DFT results

Compound & Space group & System & Theory & Remark & Result \\
\hline
MgCu2 & Fd-3m & at 5 GPa & PBE & - & D(E) averaged from about 0.2 eV below to about 0.2 eV above EF 0.409 states/eV per atom \\
MoNbSe4 & P-6m2 & - & PBEsol & - & D(E) averaged from about 0.2 eV below to about 0.2 eV above EF 0.462 states/eV per atom \\
Li2PbSi & P6_3/mmc & on the lattice of Mg2PbSi & PBEsol & doubtful & D(E) averaged from about 0.2 eV below to about 0.2 eV above EF 0.374 states/eV per atom \\
AgCo & P-6m2 & on the lattice of CoCu & PBEsol & - & D(E) averaged from about 0.2 eV below to about 0.2 eV above EF 1.078 states/eV per atom; average vF 3.027 10⁵ m/s; electron spin polarization in an energy window around EF -73.12 %; highest spin moment of any atom 1.544 μ_B \\
HgAsSe2 & R-3m & - & WC & - & D(E) averaged from about 0.2 eV below to about 0.2 eV above EF 0.451 states/eV per atom; average vF 7.673 10⁵ m/s \\
fluorite-type cobalt disilicide & Fm-3m & -1% biaxial strain in the (111) plane & PBEsol & - & D(E) averaged from about 0.2 eV below to about 0.2 eV above EF 0.335 states/eV per atom; average vF 7.593 10⁵ m/s; energy difference ΔE with respect to the unstrained lattice 2.942 meV/atom; average in-plane stress (tensile positive) -3.696 GPa \\
AgAlCoPt & P4mm & - & PBE & - & D(E) averaged from about 0.2 eV below to about 0.2 eV above EF 0.902 states/eV per atom; average vF 2.747 10⁵ m/s; electron spin polarization in an energy window around EF -55.33 %; polycrystalline shear modulus in the Voigt-Reuss-Hill approximation 31.38 GPa; VRH-averaged elastic modulus E 87.20 GPa; c11 218.5 GPa \\
Ge2InSbTe5 & P3m1 & +1.6% uniaxial strain along [1-100] & LDA & - & D(E) averaged from about 0.2 eV below to about 0.2 eV above EF 0.318 states/eV per atom \\
LaPdCu4 & R3m & at 12 GPa & PBEsol & - & D(E) averaged from about 0.2 eV below to about 0.2 eV above EF 0.470 states/eV per atom \\
Hf2N4TiV & P4mm & -1.2% uniaxial strain along [100] & PBEsol & - & D(E) averaged from about 0.2 eV below to about 0.2 eV above EF 0.491 states/eV per atom; energy difference ΔE with respect to the unstrained lattice 2.159 meV/atom; uniaxial stress (+ tensile, − compressive) -5.176 GPa \\
S2Te2VW & P-6m2 & on the lattice of WMoS2Te2 & PBE+D3(BJ) & - & D(E) averaged from about 0.2 eV below to about 0.2 eV above EF 0.392 states/eV per atom; electron spin polarization in an energy window around EF -38.98 %; highest spin moment of any atom 0.699 μ_B \\
1T-tantalum disulfide & - & - & PBE & - & D(E) averaged from about 0.2 eV below to about 0.2 eV above EF 0.468 states/eV per atom; average vF 5.561 10⁵ m/s \\
MoN2Zr & P6_3/mmc & at 4 GPa & SCAN & - & D(E) averaged from about 0.2 eV below to about 0.2 eV above EF 0.586 states/eV per atom \\
N3Ta5Ti & Cm & - & WC & - & D(E) averaged from about 0.2 eV below to about 0.2 eV above EF 0.312 states/eV per atom \\
ordered Hg0.5Zn0.5Al3 & P4/mmm & - & PBEsol & - & D(E) averaged from about 0.2 eV below to about 0.2 eV above EF 0.370 states/eV per atom \\
Na2NiAs2 & Cmcm & - & LDA & - & D(E) averaged from about 0.2 eV below to about 0.2 eV above EF 0.291 states/eV per atom \\
Fe2CoNi & Pmmm & +0.5% uniaxial strain along [010] & PBEsol & - & D(E) averaged from about 0.2 eV below to about 0.2 eV above EF 1.103 states/eV per atom; average vF 2.803 10⁵ m/s; electron spin polarization in an energy window around EF -36.64 %; highest spin moment of any atom 2.477 μ_B \\
Ni5Sr & P6/mmm & - & PBEsol & - & D(E) averaged from about 0.2 eV below to about 0.2 eV above EF 1.241 states/eV per atom; electron spin polarization in an energy window around EF -49.23 %; highest spin moment of any atom 0.504 μ_B \\
ordered Si2.5Ge0.5C2 & R3m & at 5 GPa & LDA & - & D(E) averaged from about 0.2 eV below to about 0.2 eV above EF 0.222 states/eV per atom \\
Ag2NiSn & Pmmn & at 20 GPa & PBEsol & - & D(E) averaged from about 0.2 eV below to about 0.2 eV above EF 0.359 states/eV per atom \\
GeHf2SiTe2 & P-4m2 & +2% biaxial strain in the (001) plane & PBEsol & doubtful & D(E) averaged from about 0.2 eV below to about 0.2 eV above EF 0.236 states/eV per atom; energy difference ΔE with respect to the unstrained lattice 2.602 meV/atom; average in-plane stress (tensile positive) -0.422 GPa \\
NbMoN2 & Pmm2 & - & r2SCAN+rVV10 & - & D(E) averaged from about 0.2 eV below to about 0.2 eV above EF 0.394 states/eV per atom; average vF 4.641 10⁵ m/s \\
CdIn2GeO6 & P-6m2 & - & r2SCAN & - & D(E) averaged from about 0.2 eV below to about 0.2 eV above EF 0.072 states/eV per atom \\
Mg2PbSbBr3 & P4/mmm & at 0.5 GPa & LDA & - & D(E) averaged from about 0.2 eV below to about 0.2 eV above EF 0.138 states/eV per atom \\
titanium disulfide & P-3m1 & - & PBE+D3(BJ) & - & D(E) averaged from about 0.2 eV below to about 0.2 eV above EF 0.179 states/eV per atom; average vF 3.336 10⁵ m/s \\
CoMn & P-6m2 & - & r2SCAN & - & D(E) averaged from about 0.2 eV below to about 0.2 eV above EF 1.292 states/eV per atom; average vF 3.197 10⁵ m/s \\
Mn2O5Sb2 & P-3m1 & at 4.5 GPa & MS2 & doubtful: the average over energy may be far from the value at the Fermi level itself, and can even change the other way & D(E) averaged from about 0.2 eV below to about 0.2 eV above EF 0.096 states/eV per atom; electron spin polarization in an energy window around EF 77.18 % \\
AsBiFe2K & I4mm & - & WC & - & D(E) averaged from about 0.2 eV below to about 0.2 eV above EF 0.470 states/eV per atom; electron spin polarization in an energy window around EF 11.80 %; highest spin moment of any atom 2.064 μ_B \\
Al6TaTi & Cmmm & -1.5% biaxial strain in the (001) plane & PBE & - & D(E) averaged from about 0.2 eV below to about 0.2 eV above EF 0.285 states/eV per atom \\
La8Te & P-62m & +4.5% biaxial strain in the (11-20) plane & PBEsol & - & D(E) averaged from about 0.2 eV below to about 0.2 eV above EF 1.505 states/eV per atom; energy difference ΔE with respect to the unstrained lattice 19.41 meV/atom; average in-plane stress (tensile positive) 2.001 GPa \\
GaHf2Rh & Pmmm & on the lattice of Ti2RhGa & WC & - & D(E) averaged from about 0.2 eV below to about 0.2 eV above EF 0.696 states/eV per atom; average vF 4.429 10⁵ m/s \\
ordered CoGa0.5Al0.5 & P4/mmm & +2% uniaxial strain along [110] & PBE & - & D(E) averaged from about 0.2 eV below to about 0.2 eV above EF 0.570 states/eV per atom; average vF 2.377 10⁵ m/s; energy difference ΔE with respect to the unstrained lattice 3.613 meV/atom; uniaxial stress (+ tensile, − compressive) 4.793 GPa \\